amorphous InGaZnO4 with 6.9 OH per nm², band of the Ga-O stretch of O bonded to two Ga and In (one mode per cell) at the reacting site before the step O-GaMe2* + H2O → O-GaMe(OH)* + CH4 (earlier: GaMe3 binds at O-H and loses Me as CH4), 1.2 nm² cell
functional: DFT (PBEsol)
remark: one small patch, and a learned potential made the glass
average length of the bonds undergoing the stretching vibration: 1.886 Å

Si(111):Cl with a single Cl on every topmost Si atom, C atom (in C4H10AlO; bonded to 3 H and Al) of reacted AlMe2(OiPr) (split into C4H10AlClO (with Cl from the slab, with no bond to the surface) and CH3 (on Si)), surface coverage 0.87 nm⁻²
functional: HSE06 ΔSCF on r²SCAN+rVV10 geometries
remark: its lab check passed, but had no case like this; other products may be lower
C 1s BE (vs. E_vac of the adsorbate-free surface, one-point calibration to experiment): 288.96 eV

pristine wurtzite ZnO(10-10), surface Zn atom (bonded to 2 O, and to 2 Cl of the adsorbate; 1.3 Å above the adsorbate-free surface's top heavy atom) beside the adsorbed product of the step TiCl3* → TiCl2* + Cl* (earlier: TiCl4 dissociates at its bond to Cl), surface coverage 0.75 nm⁻²
functional: r²SCAN on r²SCAN+rVV10 geometries
remark: the product may have lower forms
atoms-in-molecules (AIM) charge on Zn in the ground state: 1.22 e
Bader charge on Zn in the core-hole state, including the charge of the hole: 1.76 e

aqueous cleavage of the Si-O bond of SiH(SiH3)2-OH (a cluster model of silicon) by water (helped by H3PO4), with 3 extra explicit water molecules and 1 M etchant, via an associative route
functional: r²SCAN-D4/SMD//B3LYP-D4
remark: this method missed its lab check; in ωB97M-V/SMD it lies below a neighboring minimum, so is no barrier from that side
Gibbs free energy ΔG at 25 °C of the second transition state, in which the Si–O bond breaks and H is transferred, referenced to infinitely separated reactants: 63.6 kJ mol⁻¹

hydrogen interstitial (H_i) in a-In-Ga-Zn-O with In:Ga:Zn = 5:1:6, realization no. 6 of the 162-atom cell, electron chemical potential at the CBM, atomic reference ½H2
functional: DD-PBE0
remark: a learned potential made the glass; the activation energy is too high, to judge by measurements
E_form,min + E_mig (long-range), charge +1: 0.29 eV

cubic RuTi (Pm-3m), manganese diffusion by exchange with a vacancy, occupying the Ru lattice site, associated with a missing Ru atom
functional: PBEsol on r²SCAN geometries
remark: not checked against measurements
solute–vacancy binding energy (positive = attractive): -0.03 eV

cation–anion codoped Pca2₁ ZrO2 (Sc on 3.12% of cation sites, H on 1.56% of anion sites), 0 GPa, Zr31ScO63H quasirandom supercell, single configuration
functional: HSE06 hybrid DFT
remark: not checked against measurements
Hill-averaged bulk modulus: 207 GPa
VRH shear modulus: 107 GPa

cubic In2O3 (space group Ia-3) in which Re replaces 3.12% of the In atoms (9.5×10²⁰ cm⁻³), periodically repeated neutral dopants, site with 6 O neighbors and point symmetry -3, r2SCAN lattice constants of the pristine host, no SOC
functional: LAK on r²SCAN geometries
remark: not checked against measurements
Fermi energy measured from the bottom of the conduction band in the dopant-free host with as many added electrons and a uniform neutralizing background: 1.174 eV

bare C54-TiSi2(001), recoil ejection of Si from the surface, kick along the outward normal to the Si atom, which has 4 Si-Ti and 3 Si-Si bonds to the surface and is outermost, 1.57 nm² cell at 0 K, one trajectory after a recoil of 5.949 eV
functional: r²SCAN molecular dynamics
peak pull-back force F_max(Si): 2.32 eV/Å
upward displacement of the Si atom at maximum force: 2.31 Å
trajectory angle to the surface normal upon detachment of the silicon: 44 °
kinetic energy of Si parallel to the surface at the moment of escape: 0.21 eV
slab kinetic energy at the moment of Si escape: 0.33 eV
largest slab-atom displacement at the moment the ejected Si comes clear: 0.26 Å

rutile-structured TiO2 with Bi-for-Ti and F-for-O substitutions (1 and 1, respectively, per 16-f.u. supercell), minimum-energy configuration among those tried, full stress relaxation, space group 42, ideal-rutile a ≤ b
functional: r²SCAN+rVV10
remark: not checked against measurements; the rutile cell can't hold a distortion that may lower it; functionals disagree on whether it's polar; undoped rutile TiO2 comes out much too soft; includes local shifts around the defects
average a-axis polar displacement of titanium atoms: 0.036 Å
average polar shift of Ti in the b direction: 0.036 Å
polar displacement parallel to c averaged over titanium sites: 0.000 Å

antipolar orthorhombic (Pbca) ZrO2 with N on 3.12% of the anion sites and compensating vacancies on 1.56% of the O sites, clamped to the polar phase's (001) plane at +2% biaxial strain, in its own lowest orientation, Zr32O61N2 cell
functional: HSE06 on r²SCAN+rVV10 geometries
remark: not checked against measurements
computed band-gap energy (counting any defect levels): 4.53 eV

gaseous AlF3, name: aluminium trifluoride
functional: binary-encounter-Bethe (BEB) theory on G0W0 levels//ωB97X-D3(BJ)
remark: not checked against measurements
electron collisional ionisation rate coefficient in a Maxwellian plasma with kT_e = 2 eV: 1.1e-17 m³/s
electron collisional ionisation rate coefficient in a Maxwellian plasma with kT_e = 3 eV: 2.2e-16 m³/s
electron collisional ionisation rate coefficient in a Maxwellian plasma with kT_e = 5 eV: 2.8e-15 m³/s
electron collisional ionisation rate coefficient in a Maxwellian plasma with kT_e = 10 eV: 2.3e-14 m³/s

splitting of adsorbed SiHN(C(CH3)(NCH3))(CH3) into surface-bound SiH and N,N'-dimethylacetamidinate fragments on the (0001) face of cobalt, Me-amd: N,N'-dimethylacetamidinate
functional: optB88-vdW//rev-vdW-DF2
remark: the same calculation in rev-vdW-DF2 missed its lab check
reaction barrier measured from the adsorbed reactant: 0.22 eV

second transition state in the aqueous cleavage of the Si-As bond of SiF3-AsH2 (a cluster model of arsenic-doped silicon) by HF2⁻, 3 further explicit waters, etchant at 1 mol/L, associative path; at this point: Si-F forms and H transfer
functional: ωB97M-V/SMD//B3LYP-D4
Wiberg bond index (WBI) for the Si-As bond to the departing group: 0.80
intrinsic atomic orbital partial charge on the central silicon atom: 1.77 e
IAO charge on the leaving As: -0.19 e
WBI of the forming Si–F bond: 0.14

m-HfO2(001) on a-SiO2, O vacancy (charge 0; 4.9 Å into the amorphous SiO2 from the interface; nearest its centre are Si at 1.3 Å, Si at 1.4 Å and O at 2.2 Å) in a stack
functional: PBEsol on HSE06 geometries
remark: atoms' shifts narrowly missed their lab check; one small model of the interface
Si 2p ΔBE due to the defect (initial state, single atom, r = 1.3 Å from the defect centre): 0.02 eV
Si 2p ΔBE due to the defect (initial state, single atom, r = 1.4 Å from the defect centre): -0.08 eV
O 1s ΔBE due to the defect (initial state, single atom, r = 2.2 Å from the defect centre): 0.10 eV
initial-state contribution to the defect-induced O 1s binding-energy shift ΔE_B of an individual atom 2.4 Å from the defect center (algebraically lower of 2 distinct shifts at that distance): -0.01 eV
initial-state ΔBE(O 1s) due to the defect (single atom, higher ΔBE of 2 site types 2.4 Å from defect center): 0.13 eV
defect-induced O 1s BE shift without final-state effects (mean of 2 atoms 2.6 Å from the defect center): -0.01 eV

the reaction CuI* → Cu* + I* on Al/Cu-terminated θ-CuAl2(101)
functional: r²SCAN+rVV10//rev-vdW-DF2
remark: this method puts whole depositions too far uphill
reaction energy at infinite separation of the adsorbed species: -0.11 eV

HfZrO4 (P-1), cadmium incorporated on the hafnium sublattice, ordered compound, μ_i set to the pure elements
functional: rev-vdW-DF2 with HSE06 band edges
remark: not checked against measurements
ΔH_f (E_F = E_VBM + E_g/2): 7.98 eV
most stable charge state with the Fermi level at midgap: -2 e

monoclinic HfO2 (P21/c), N on O's site next to Zr on Hf's site, charge +2, spin 1/2, on the O site with 3 Hf at a mean 2.08 Å, about C1 symmetry, nucleus: O with 1 Zr at 2.07 Å and 2 Hf at 2.08 to 2.15 Å, 2.62 Å from the atom with the most spin
functional: r²SCAN on HSE06 geometries
remark: in a test radical the isotropic part was over 25% off the all-electron value
a_iso(¹⁷O): -7.35 MHz
¹⁷O anisotropic hfi parameter (A∥ − a)/2: -5.81 MHz

amorphous-phase GeS2, reaction Ge-S + H2S → Ge-SH + H-S of one molecule with one Ge-S bond, at a typical Ge–S–Ge linkage of 82°, breaking bond 2.26 Å, target Ge bonded to 4 S, leaving S to 2 Ge
functional: transition-state theory on r²SCAN+rVV10
remark: not checked against measurements; a learned potential made the glass; may be several orders of magnitude too high; no tunnelling or back reaction
log10 of the rate constant in s⁻¹ from the pre-reaction complex at 25 °C: 5.4
lg r at 25 °C (reaction frequency r per bond in s⁻¹, gas uptake equilibrated at 1 bar): -16.5

amorphous InGaZnO_x (In/Ga/Zn molar ratio 3/1/1), O atom (neighbours Zn at 1.91 Å (which has 4 O), In at 2.08 Å (5 O), In at 2.15 Å (5 O); 2.53 Å from the defect) at interstitial H (charge -1; as H on metal; nearest metals In at 1.9 Å, In at 2.2 Å, Ga at 2.8 Å, Zn at 2.9 Å and In at 2.9 Å)
functional: LAK on r²SCAN geometries
remark: such values missed their lab check; a learned potential made the glass; usually not the lowest form at this charge
¹⁷O quadrupolar coupling constant C_Q: 4.08 MHz
quadrupolar asymmetry parameter η_Q: 0.45

interstitially incorporated C close to where the Al2O3 film meets the 4H-SiC(0001) substrate, 4.0 Å into the amorphous Al2O3 from interface 2, the C face, (000-1), of 4H-SiC against Al2O3, bonded to 1 Al + 2 O at charge +2, bonded to 5 Al at charge -4
functional: HSE06 hybrid DFT
remark: one site in one model; its depth differs with its charge
net spin moment of the cell at charge -3: 1 μB
shortest interatomic distance from the C atom to a bonded neighbour, Al, charge state -3: 1.913 Å
net atomic charge on the C atom from IAO population analysis, charge state -3: -0.94 e
Hirshfeld spin population of the most spin-polarized atom, C, charge state -3: 0.61 μB

amorphous indium zinc oxide with an atomic In:Zn ratio of 1:1, O atom (bonded to 2 In and 2 Zn; to 1 In and 3 Zn without the defect; 2.38 Å from the defect) at interstitial H (charge -1; as H on metal; nearest metals Zn at 1.6 Å, In at 2.0 Å, Zn at 2.4 Å, Zn at 2.7 Å and Zn at 3.1 Å)
functional: LAK on r²SCAN geometries
remark: such values missed their lab check; a learned potential made the glass; usually not the lowest form at this charge; includes a lasting rearrangement of the glass
¹⁷O quadrupolar coupling constant C_Q: -2.42 MHz

HCHO(ads) → HCO(ads) + H(ads) on Ru(0001) at a PF3 precoverage of 2.9 nm⁻², 1.02 nm² of surface per periodic cell
functional: harmonic transition-state theory on RPBE//rev-vdW-DF2
200 °C forward rate constant, log10(k/s⁻¹): 12.5
300 °C forward rate constant, log10(k/s⁻¹): 12.6
400 °C forward rate constant, log10(k/s⁻¹): 12.8
log₁₀(k_−1/s⁻¹), reverse step, per site with θ = 1 for each reacting adsorbate, T = 300 °C: 8.5

bare β-Si3N4(0001), Si atom (bonded to 2 H and 2 N, and to N of the surface) of intact adsorbed SiH2(NEt2)2, coverage 0.67 per nm²
functional: r²SCAN on r²SCAN+rVV10 geometries
remark: the surface is metastable, as it has a lower form; partly dissociated, with a bond stretched by over 18%; at best metastable, as a reacted form is lower
atoms-in-molecules (AIM) charge on Si in the ground state: 2.83 e
Bader charge on Si in the core-hole state, including the charge of the hole: 2.28 e
number of electrons gained by the adsorbate on core-hole formation from Bader analysis, which overestimates the charge transfer: 0.38

a Si vacancy near the interface of Si4O5N2 on Si(001), 7.7 Å into the Si from interface 1, at a site bonded to 4 Si
functional: r2SCAN meta-GGA
remark: one site in one model; a nearby site is lower; a lower state of another sort isn't counted; a broken-symmetry spin state; the same calculation in HSE06 missed its lab check
effective correlation energy U for defect charge q = +1: 0.22 eV
effective correlation energy U for defect charge q = 0: 0.62 eV

hexagonal HfB2 (P6/mmm), potassium impurity atoms dissolved, rich limits from the elemental reference phases or the onset of spontaneous vacancy formation, neglecting secondary compound phases
functional: PBEsol on r²SCAN geometries
remark: the same calculation in r2SCAN missed its lab check; may not be converged with the cell's size; this route is in doubt
activation energy for Hf-vacancy-mediated diffusion at equilibrium under Hf-rich conditions, referenced to the most stable site: 11.10 eV
activation energy for Hf-vacancy-mediated diffusion at equilibrium under B-rich conditions, referenced to the most stable site: 7.87 eV

antiparallel two-layer stack with ZrSe2 below, CdCl2 above and atomic planes ordered AbC AcB from the bottom up, stacking sequence read from the bottom up, capital letters denote anions, lattice-matched by strain
functional: r²SCAN+rVV10
remark: not checked against measurements
computed band-gap energy: 0.86 eV

bimolecular gas-phase insertion step SiHCl + SiH2I2 → SiH2ClSiHI2
functional: transition-state theory with Eckart tunneling on ωB97M-V//ωB97X-D3(BJ)
remark: this method missed its lab check on rates; may be far slower at low pressure
log₁₀ reaction probability per collision (100 °C, high-pressure limit): -5.7
log₁₀ reaction probability per collision (200 °C, high-pressure limit): -5.6
log₁₀ reaction probability per collision (300 °C, high-pressure limit): -5.5
log₁₀ reaction probability per collision (400 °C, high-pressure limit): -5.4

β-Ga2O3 (C2/m), missing oxygen atom next to lithium incorporated on the gallium sublattice, 6 O around the Ga site (mean 2.00 Å) and 3 Ga around the O site (mean 1.87 Å), M = 1 μ_B for charge -1, 0 μ_B for charge -2, charge -1 in its metastable form
functional: r2SCAN meta-GGA
remark: one charge is never the lowest (negative U); the host also self-traps holes; such energies were too low in their lab check
vertical photoluminescence energy for hole capture at charge -2: 0.65 eV
vertical hole photoionization energy of the defect in charge state -1: 3.01 eV

reaction Ru(chd)(CO)3* → Ru(CO)3* + chd* on Al-terminated RuAl(100) precovered with 1.9 CH3CH(CH2)CH3 per nm², 1.61 nm² cell, chd: 1,3-cyclohexadiene
functional: harmonic transition-state theory on r²SCAN+rVV10//rev-vdW-DF2
remark: the same calculation in rev-vdW-DF2 missed its lab check on clean surfaces' barriers; a lower path may have been missed; DFT didn't follow the whole path; may be too fast, as any rise to the separated fragments isn't counted
200 °C forward rate constant, log10(k/s⁻¹): 6.0
300 °C forward rate constant, log10(k/s⁻¹): 7.3
400 °C forward rate constant, log10(k/s⁻¹): 8.2

OH-terminated a-SiO2, reconstructed, then dosed with HCl at 2.8 nm⁻², recoil ejection of Cl from the surface, kick along the outward normal to the Cl atom, which has no covalent bonds to the surface and lies 0.25 Å below the highest atom, 1.45 nm² cell at 0 K, one trajectory after a recoil of 1.915 eV, the departing fragment being the kicked atoms with any ligands that hung on them, less any that have broken away
functional: r²SCAN molecular dynamics
remark: may be off, as the trajectory didn't conserve energy well; a learned potential made the glass
E_kin,n of the outgoing fragment at 16.3 fs: 1.65 eV
E_kin,n of the outgoing fragment at 34.3 fs: 1.23 eV
E_kin,n of the outgoing fragment at 55.3 fs: 0.75 eV
E_kin,n of the outgoing fragment at 88.3 fs: 0.31 eV
E_kin,n of the outgoing fragment at 119.8 fs: 0.56 eV
E_kin,n of the outgoing fragment at 149.8 fs: 0.43 eV

gas-phase dissociative electron attachment e⁻ + ScCl2(NMe2) → ScCl(NMe2) + Cl⁻
functional: B2GP-PLYP-D3(BJ)//ωB97X-D3(BJ)
remark: not checked against measurements
thermochemical threshold E_th(0 K): 1.90 eV